DFT results

formula & case & theory & remark & result \\
\hline
reaction Ru(C2H5)Cp(CO)2* → RuCp(CO)2* + C2H5* on Ru(10-15) & - & harmonic transition-state theory on RPBE//rev-vdW-DF2 & - & log10 of the forward rate constant in s⁻¹ at 200 °C 4.1; log10 of the forward rate constant in s⁻¹ at 300 °C 5.8; log10 of the forward rate constant in s⁻¹ at 400 °C 6.9; lg(k$_{rev}$/s⁻¹) at 300 °C, site-normalised, unit coverages -14.2; log10 of the reaction probability per gas-surface collision at 300 °C -7.3 \\
reaction Mo((CH3)3CN)2Cl2* → Mo(CH3C(CH2)(CH3)N)((CH3)3CN)Cl2* + H* on Mo(110) precovered with 6.8 N per nm² & simulation cell of 1.75 nm² in the surface plane & harmonic transition-state theory on optB88-vdW//rev-vdW-DF2 & the same calculation in rev-vdW-DF2 missed its lab check on clean surfaces' barriers; the surface itself rearranges; the layer rearranges into a higher form than its reference, and a lower one may exist; it may split as it lands & log10 of the forward rate constant in s⁻¹ at 200 °C 2.3; log10 of the forward rate constant in s⁻¹ at 300 °C 4.1; log10 of the forward rate constant in s⁻¹ at 400 °C 5.4 \\